Calculated properties

Q: What does r2SCAN+rVV10 give for a single Sn adatom at an A step (with a square microfacet) of Ni(111)?
A: The total-energy difference, adatom at the base of the step minus adatom on the terrace is -0.854 eV.